Relaxed structures from a DFT study of interstitial Cu at the Al core of the 30° Shockley partial in AlSb (F-43m)

They can include metastable forms and reference structures, such as a clean host or a free molecule. Learned potentials proposed many of the starting structures, and made any amorphous part.

The defect in the perfect supercell (Al288CuSb288, charge +1), relaxed in r2SCAN:
577
Lattice="22.7057 -21.4071 0 22.7057 21.4071 0 0 0 17.4789" pbc="T T T"
Sb 22.705 -18.73 0.002
Al 25.229 -17.838 0.001
Sb 17.659 -15.163 0.002
Sb 25.228 -15.163 0.002
Al 20.182 -14.27 0.002
Al 27.75 -14.271 0.002
Sb 12.614 -11.595 0.001
Sb 20.181 -11.595 0.002
Sb 27.748 -11.595 0.003
Al 15.137 -10.703 0.001
Al 22.704 -10.703 0.002
Al 30.269 -10.701 0.003
Sb 15.137 -8.028 0.001
Sb 22.704 -8.028 0.002
Sb 30.271 -8.026 0.002
Al 10.094 -7.135 0.001
Al 17.659 -7.137 0.001
Al 25.225 -7.135 0.002
Al 32.789 -7.126 0.005
Sb 10.091 -4.46 0.001
Sb 17.659 -4.461 0.001
Sb 25.226 -4.459 0.002
Sb 32.789 -4.454 0.004
Sb 40.358 -4.429 0.016
Al 5.05 -3.565 0.001
Al 12.615 -3.569 0.001
Al 20.181 -3.57 0.001
Al 27.747 -3.566 0.003
Al 35.308 -3.563 0.005
Sb 5.046 -0.89 0.001
Sb 12.613 -0.893 0.001
Sb 20.182 -0.893 0.001
Sb 27.749 -0.891 0.002
Sb 35.318 -0.89 0.002
Sb 42.888 -0.888 0.002
Al 0.002 0.003 0.001
Al 7.57 0 0.001
Al 15.136 -0.005 0.001
Al 22.704 -0.002 0.001
Al 30.27 0.003 0.003
Al 37.839 0.005 0.003
Sb 7.568 2.677 0.001
Sb 15.136 2.673 0
Sb 22.706 2.675 0.001
Sb 30.273 2.678 0.002
Sb 37.842 2.679 0.002
Al 10.09 3.566 0.001
Al 25.23 3.566 0.001
Al 32.795 3.57 0.002
Al 40.365 3.57 0.002
Sb 10.088 6.244 0.002
Sb 25.231 6.242 -0.001
Sb 32.797 6.245 0.001
Al 27.754 7.135 0.001
Al 35.32 7.137 0.002
Sb 12.583 9.809 0.016
Sb 20.191 9.807 -0.002
Sb 27.753 9.812 0
Al 30.277 10.705 0.001
Sb 30.276 13.38 0
Sb 25.231 16.95 -0.001
Cu 17.016 12.052 1.117
Al 16.417 7.053 2.15
Al 21.529 14.282 2.15
Al 21.445 -17.837 2.187
Sb 21.444 -15.162 2.186
Sb 29.011 -15.164 2.187
Al 16.398 -14.27 2.186
Al 23.966 -14.27 2.187
Sb 16.398 -11.595 2.186
Sb 23.965 -11.595 2.187
Sb 31.525 -11.596 2.191
Al 11.354 -10.703 2.186
Al 18.92 -10.703 2.186
Al 26.486 -10.702 2.187
Al 34.04 -10.696 2.207
Sb 11.353 -8.027 2.186
Sb 18.92 -8.028 2.186
Sb 26.488 -8.027 2.187
Sb 34.04 -8.022 2.195
Al 13.876 -7.136 2.186
Al 21.442 -7.136 2.187
Al 29.008 -7.133 2.188
Al 36.548 -7.112 2.224
Sb 6.308 -4.458 2.186
Sb 13.875 -4.46 2.186
Sb 21.443 -4.46 2.186
Sb 29.008 -4.458 2.188
Sb 36.57 -4.444 2.195
Al 8.832 -3.567 2.186
Al 16.398 -3.57 2.186
Al 23.964 -3.568 2.187
Al 31.527 -3.562 2.191
Al 39.091 -3.552 2.207
Sb 1.261 -0.891 2.186
Sb 8.83 -0.891 2.186
Sb 16.398 -0.893 2.186
Sb 23.966 -0.892 2.186
Sb 31.532 -0.888 2.188
Sb 39.101 -0.882 2.191
Al 3.786 0.001 2.186
Al 11.354 -0.001 2.186
Al 18.921 -0.005 2.186
Al 26.488 0 2.187
Al 34.054 0.003 2.187
Al 41.627 0.004 2.188
Sb 3.783 2.676 2.186
Sb 11.352 2.677 2.186
Sb 18.922 2.673 2.185
Sb 26.49 2.676 2.186
Sb 34.057 2.678 2.186
Sb 41.627 2.678 2.187
Al 6.306 3.567 2.186
Al 13.876 3.561 2.186
Al 21.446 3.562 2.186
Al 29.012 3.569 2.187
Al 36.58 3.571 2.187
Sb 13.873 6.246 2.186
Sb 21.449 6.241 2.187
Sb 29.014 6.244 2.186
Sb 36.581 6.245 2.186
Al 8.826 7.134 2.188
Al 23.974 7.131 2.186
Al 31.537 7.137 2.186
Sb 16.372 9.768 2.231
Sb 23.972 9.809 2.187
Sb 31.536 9.812 2.186
Al 18.965 10.673 2.207
Al 26.497 10.704 2.186
Sb 18.955 13.42 2.231
Sb 26.493 13.38 2.185
Al 29.018 14.273 2.185
Sb 21.442 16.95 2.186
Al 23.974 17.842 2.186
Sb 22.705 -18.73 4.371
Al 25.229 -17.838 4.371
Sb 17.66 -15.162 4.371
Sb 25.227 -15.163 4.371
Al 20.182 -14.27 4.371
Al 27.749 -14.271 4.372
Sb 12.614 -11.595 4.371
Sb 20.182 -11.595 4.371
Sb 27.746 -11.595 4.373
Al 15.137 -10.703 4.371
Al 22.704 -10.703 4.372
Al 30.265 -10.702 4.377
Sb 15.137 -8.028 4.371
Sb 22.704 -8.027 4.371
Sb 30.265 -8.026 4.375
Al 10.094 -7.135 4.37
Al 17.659 -7.137 4.371
Al 25.226 -7.135 4.372
Al 32.781 -7.127 4.383
Sb 10.091 -4.46 4.371
Sb 17.659 -4.46 4.371
Sb 25.226 -4.459 4.372
Sb 32.789 -4.454 4.377
Sb 40.363 -4.444 4.384
Al 5.05 -3.566 4.37
Al 12.615 -3.569 4.371
Al 20.181 -3.57 4.371
Al 27.747 -3.566 4.373
Al 35.307 -3.556 4.383
Sb 5.046 -0.891 4.371
Sb 12.614 -0.892 4.371
Sb 20.182 -0.893 4.37
Sb 27.749 -0.891 4.372
Sb 35.316 -0.884 4.375
Sb 42.889 -0.89 4.371
Al 0.002 0.003 4.372
Al 7.57 0 4.371
Al 15.136 -0.004 4.371
Al 22.705 -0.002 4.371
Al 30.271 0.003 4.373
Al 37.838 0.008 4.377
Sb 7.568 2.676 4.371
Sb 15.135 2.674 4.372
Sb 22.706 2.675 4.371
Sb 30.273 2.678 4.372
Sb 37.841 2.681 4.373
Al 10.09 3.565 4.372
Al 17.658 3.561 4.369
Al 25.229 3.566 4.371
Al 32.796 3.57 4.372
Al 40.365 3.571 4.372
Sb 10.09 6.243 4.371
Sb 17.661 6.245 4.37
Sb 25.231 6.242 4.371
Sb 32.797 6.245 4.371
Al 12.611 7.132 4.378
Al 20.187 7.127 4.37
Al 27.754 7.136 4.371
Al 35.32 7.137 4.371
Sb 12.599 9.809 4.384
Sb 20.186 9.809 4.404
Sb 27.753 9.812 4.371
Al 15.108 10.714 4.416
Al 22.715 10.703 4.37
Al 30.277 10.704 4.371
Sb 15.13 13.385 4.38
Sb 22.705 13.379 4.37
Sb 30.276 13.38 4.37
Al 17.641 14.296 4.416
Al 25.235 14.276 4.368
Sb 25.23 16.95 4.372
Al 20.186 17.844 4.378
Al 21.444 -17.837 6.556
Sb 21.444 -15.162 6.556
Sb 29.011 -15.163 6.556
Al 16.398 -14.27 6.556
Al 23.966 -14.271 6.556
Sb 16.398 -11.595 6.556
Sb 23.964 -11.595 6.557
Sb 31.527 -11.596 6.56
Al 11.354 -10.703 6.556
Al 18.921 -10.703 6.556
Al 26.485 -10.703 6.558
Al 34.045 -10.701 6.57
Sb 11.353 -8.027 6.556
Sb 18.921 -8.028 6.556
Sb 26.485 -8.027 6.558
Sb 34.05 -8.025 6.561
Al 13.876 -7.136 6.556
Al 21.443 -7.136 6.556
Al 29.005 -7.133 6.56
Al 36.567 -7.125 6.569
Sb 6.308 -4.459 6.555
Sb 13.875 -4.46 6.556
Sb 21.443 -4.46 6.556
Sb 29.008 -4.458 6.558
Sb 36.577 -4.453 6.561
Al 8.831 -3.568 6.556
Al 16.398 -3.57 6.556
Al 23.965 -3.568 6.557
Al 31.527 -3.562 6.562
Al 39.097 -3.555 6.57
Sb 1.262 -0.889 6.556
Sb 8.829 -0.892 6.556
Sb 16.397 -0.893 6.556
Sb 23.966 -0.892 6.556
Sb 31.532 -0.888 6.558
Sb 39.102 -0.884 6.56
Al 3.786 0.002 6.556
Al 11.352 -0.002 6.556
Al 18.92 -0.003 6.554
Al 26.488 0 6.557
Al 34.053 0.006 6.56
Al 41.627 0.004 6.557
Sb 3.784 2.677 6.556
Sb 11.351 2.674 6.556
Sb 18.921 2.675 6.554
Sb 26.489 2.676 6.556
Sb 34.057 2.68 6.558
Sb 41.627 2.678 6.556
Al 6.307 3.568 6.556
Al 13.873 3.562 6.557
Al 21.444 3.565 6.555
Al 29.012 3.569 6.557
Al 36.58 3.572 6.558
Sb 13.871 6.24 6.56
Sb 21.445 6.243 6.557
Sb 29.013 6.245 6.556
Sb 36.581 6.246 6.557
Al 8.827 7.135 6.557
Al 16.39 7.131 6.557
Al 23.97 7.134 6.554
Al 31.537 7.136 6.556
Sb 16.394 9.808 6.572
Sb 23.968 9.811 6.557
Sb 31.536 9.812 6.556
Al 18.911 10.711 6.579
Al 26.493 10.704 6.555
Sb 18.923 13.385 6.572
Sb 26.491 13.38 6.553
Al 21.446 14.282 6.557
Al 29.015 14.273 6.554
Sb 21.447 16.953 6.56
Al 23.972 17.845 6.557
Sb 22.706 -18.729 8.741
Al 25.229 -17.838 8.741
Sb 17.66 -15.162 8.741
Sb 25.227 -15.163 8.741
Al 20.182 -14.27 8.741
Al 27.749 -14.271 8.741
Sb 12.614 -11.595 8.741
Sb 20.182 -11.595 8.741
Sb 27.747 -11.595 8.743
Al 15.137 -10.703 8.741
Al 22.704 -10.703 8.742
Al 30.267 -10.702 8.745
Sb 15.137 -8.028 8.74
Sb 22.704 -8.028 8.742
Sb 30.269 -8.026 8.743
Al 10.092 -7.135 8.74
Al 17.66 -7.136 8.741
Al 25.225 -7.135 8.743
Al 32.788 -7.13 8.746
Sb 10.091 -4.46 8.74
Sb 17.659 -4.46 8.741
Sb 25.226 -4.459 8.742
Sb 32.792 -4.456 8.744
Sb 40.365 -4.453 8.747
Al 5.049 -3.566 8.741
Al 12.614 -3.57 8.741
Al 20.181 -3.569 8.74
Al 27.747 -3.566 8.743
Al 35.312 -3.56 8.746
Sb 5.046 -0.891 8.741
Sb 12.613 -0.893 8.741
Sb 20.181 -0.892 8.739
Sb 27.749 -0.891 8.742
Sb 35.318 -0.887 8.743
Sb 42.889 -0.887 8.741
Al 0.002 0.004 8.741
Al 7.569 0 8.741
Al 15.136 -0.004 8.741
Al 22.704 -0.001 8.741
Al 30.27 0.003 8.743
Al 37.839 0.007 8.745
Sb 7.567 2.676 8.741
Sb 15.136 2.673 8.741
Sb 22.705 2.676 8.741
Sb 30.273 2.678 8.742
Sb 37.842 2.68 8.742
Al 10.089 3.566 8.741
Al 17.658 3.562 8.739
Al 25.228 3.568 8.74
Al 32.796 3.57 8.743
Al 40.365 3.571 8.741
Sb 10.088 6.242 8.741
Sb 17.66 6.24 8.735
Sb 25.229 6.244 8.74
Sb 32.797 6.245 8.741
Al 12.608 7.133 8.744
Al 20.182 7.133 8.741
Al 27.752 7.136 8.74
Al 35.32 7.138 8.741
Sb 12.608 9.81 8.747
Sb 20.184 9.811 8.749
Sb 27.751 9.812 8.74
Al 22.708 10.705 8.741
Al 30.275 10.704 8.74
Sb 15.136 13.381 8.739
Sb 22.71 13.381 8.734
Sb 30.274 13.38 8.739
Al 25.234 14.275 8.738
Sb 25.231 16.95 8.741
Al 20.183 17.847 8.744
Al 15.126 10.705 8.752
Al 17.655 14.282 8.752
Al 21.445 -17.837 10.926
Sb 21.444 -15.162 10.926
Sb 29.01 -15.163 10.926
Al 16.398 -14.27 10.926
Al 23.966 -14.27 10.926
Sb 16.398 -11.595 10.926
Sb 23.965 -11.595 10.927
Sb 31.53 -11.596 10.928
Al 11.354 -10.703 10.925
Al 18.92 -10.703 10.926
Al 26.486 -10.702 10.928
Al 34.049 -10.702 10.929
Sb 11.353 -8.027 10.924
Sb 18.92 -8.028 10.926
Sb 26.488 -8.027 10.928
Sb 34.053 -8.027 10.928
Al 13.876 -7.136 10.925
Al 21.442 -7.136 10.926
Al 29.009 -7.133 10.928
Al 36.571 -7.128 10.913
Sb 6.308 -4.459 10.925
Sb 13.875 -4.46 10.925
Sb 21.442 -4.46 10.925
Sb 29.009 -4.458 10.928
Sb 36.579 -4.455 10.928
Al 8.831 -3.568 10.925
Al 16.398 -3.57 10.925
Al 23.964 -3.568 10.926
Al 31.529 -3.564 10.928
Al 39.1 -3.559 10.928
Sb 1.262 -0.889 10.925
Sb 8.829 -0.892 10.925
Sb 16.398 -0.893 10.925
Sb 23.965 -0.892 10.925
Sb 31.533 -0.889 10.928
Sb 39.103 -0.886 10.928
Al 3.786 0.002 10.925
Al 11.352 -0.002 10.925
Al 18.92 -0.003 10.924
Al 26.487 0 10.926
Al 34.055 0.003 10.928
Al 41.627 0.006 10.926
Sb 3.784 2.677 10.926
Sb 11.351 2.674 10.925
Sb 18.921 2.674 10.923
Sb 26.49 2.676 10.924
Sb 34.058 2.678 10.927
Sb 41.627 2.679 10.926
Al 6.306 3.568 10.926
Al 13.873 3.563 10.925
Al 21.443 3.566 10.925
Al 29.012 3.569 10.926
Al 36.58 3.571 10.927
Sb 13.873 6.241 10.925
Sb 21.444 6.244 10.925
Sb 29.013 6.245 10.924
Sb 36.581 6.246 10.926
Al 8.825 7.135 10.926
Al 16.395 7.129 10.918
Al 23.968 7.135 10.924
Al 31.536 7.137 10.925
Sb 16.4 9.805 10.925
Sb 23.967 9.812 10.925
Sb 31.536 9.812 10.925
Al 18.92 10.705 10.931
Al 26.492 10.705 10.925
Sb 18.928 13.38 10.925
Sb 26.492 13.38 10.923
Al 21.45 14.277 10.917
Al 29.016 14.273 10.924
Sb 21.447 16.951 10.925
Al 23.971 17.844 10.925
Sb 22.706 -18.729 13.111
Al 25.229 -17.837 13.111
Sb 17.66 -15.162 13.111
Sb 25.227 -15.162 13.111
Al 20.182 -14.27 13.111
Al 27.75 -14.271 13.111
Sb 12.614 -11.595 13.11
Sb 20.182 -11.595 13.111
Sb 27.748 -11.595 13.112
Al 15.137 -10.704 13.111
Al 22.704 -10.703 13.111
Al 30.269 -10.702 13.112
Sb 15.136 -8.028 13.11
Sb 22.704 -8.027 13.111
Sb 30.271 -8.027 13.114
Al 10.094 -7.135 13.109
Al 17.659 -7.137 13.111
Al 25.225 -7.135 13.112
Al 32.791 -7.13 13.11
Sb 10.091 -4.46 13.11
Sb 17.659 -4.461 13.11
Sb 25.226 -4.459 13.111
Sb 32.793 -4.457 13.114
Sb 40.368 -4.453 13.111
Al 5.049 -3.566 13.11
Al 12.614 -3.569 13.11
Al 20.181 -3.571 13.11
Al 27.747 -3.566 13.111
Al 35.313 -3.563 13.11
Sb 5.046 -0.891 13.11
Sb 12.613 -0.893 13.11
Sb 20.183 -0.895 13.108
Sb 27.749 -0.89 13.111
Sb 35.319 -0.889 13.114
Sb 42.89 -0.887 13.11
Al 0.002 0.004 13.11
Al 7.569 0 13.11
Al 15.136 -0.004 13.11
Al 22.704 -0.002 13.11
Al 30.27 0.003 13.111
Al 37.84 0.005 13.112
Sb 7.567 2.676 13.11
Sb 15.136 2.674 13.109
Sb 22.706 2.675 13.108
Sb 30.273 2.678 13.111
Sb 37.842 2.679 13.112
Al 10.089 3.565 13.11
Al 17.658 3.562 13.107
Al 25.229 3.566 13.109
Al 32.795 3.57 13.111
Al 40.365 3.571 13.111
Sb 10.087 6.242 13.11
Sb 17.661 6.24 13.1
Sb 25.232 6.242 13.106
Sb 32.797 6.245 13.111
Al 12.608 7.131 13.107
Al 20.183 7.134 13.109
Al 27.754 7.136 13.109
Al 35.319 7.137 13.111
Sb 12.609 9.808 13.111
Sb 20.183 9.812 13.115
Sb 27.753 9.812 13.108
Al 15.129 10.692 13.101
Al 22.708 10.704 13.109
Al 30.277 10.704 13.11
Sb 15.155 13.367 13.077
Sb 22.71 13.38 13.1
Sb 30.277 13.38 13.107
Al 17.668 14.284 13.101
Al 25.234 14.275 13.107
Sb 25.23 16.95 13.109
Al 20.186 17.848 13.107
Al 36.566 -7.125 15.208
Al 21.444 -17.837 15.295
Sb 21.444 -15.162 15.296
Sb 29.011 -15.163 15.296
Al 16.398 -14.27 15.296
Al 23.966 -14.27 15.296
Sb 16.398 -11.595 15.296
Sb 23.965 -11.595 15.296
Sb 31.531 -11.596 15.298
Al 11.354 -10.703 15.295
Al 18.92 -10.703 15.296
Al 26.486 -10.702 15.296
Al 34.05 -10.704 15.29
Sb 11.353 -8.027 15.295
Sb 18.92 -8.028 15.295
Sb 26.487 -8.027 15.296
Sb 34.055 -8.028 15.3
Al 13.876 -7.137 15.295
Al 21.442 -7.136 15.296
Al 29.008 -7.133 15.296
Sb 6.308 -4.459 15.294
Sb 13.875 -4.461 15.295
Sb 21.443 -4.46 15.295
Sb 29.008 -4.458 15.297
Sb 36.581 -4.456 15.3
Al 8.832 -3.567 15.295
Al 16.398 -3.57 15.295
Al 23.964 -3.568 15.296
Al 31.528 -3.562 15.296
Al 39.102 -3.559 15.29
Sb 1.262 -0.889 15.295
Sb 8.83 -0.892 15.295
Sb 16.398 -0.894 15.294
Sb 23.965 -0.892 15.295
Sb 31.532 -0.889 15.296
Sb 39.103 -0.887 15.298
Al 3.787 0.002 15.295
Al 11.353 -0.002 15.295
Al 18.921 -0.008 15.293
Al 26.488 0 15.296
Al 34.054 0.004 15.296
Al 41.628 0.004 15.294
Sb 3.784 2.677 15.295
Sb 11.351 2.675 15.295
Sb 18.924 2.669 15.288
Sb 26.489 2.676 15.295
Sb 34.057 2.678 15.296
Sb 41.627 2.678 15.296
Al 6.307 3.568 15.295
Al 13.873 3.561 15.293
Al 21.446 3.563 15.294
Al 29.012 3.569 15.296
Al 36.58 3.571 15.296
Sb 13.871 6.241 15.292
Sb 21.451 6.241 15.289
Sb 29.013 6.244 15.294
Sb 36.581 6.245 15.296
Al 8.827 7.134 15.294
Al 16.391 7.125 15.278
Al 23.975 7.131 15.291
Al 31.536 7.137 15.295
Sb 16.398 9.806 15.289
Sb 23.973 9.807 15.288
Sb 31.536 9.812 15.295
Al 18.921 10.705 15.297
Al 26.496 10.704 15.294
Sb 18.926 13.383 15.289
Sb 26.498 13.379 15.288
Al 21.452 14.282 15.278
Al 29.021 14.273 15.292
Sb 21.446 16.953 15.292
Al 23.973 17.845 15.293
Sb 17.679 6.227 17.444
Sb 22.728 13.367 17.444
Al 17.663 3.546 17.473
Al 12.61 7.127 17.477
Al 20.199 7.125 17.476
Al 15.096 10.674 17.454
Al 22.721 10.692 17.476
Sb 15.081 13.42 17.475
Al 17.675 14.321 17.454
Al 25.25 14.277 17.473
Al 20.19 17.847 17.477
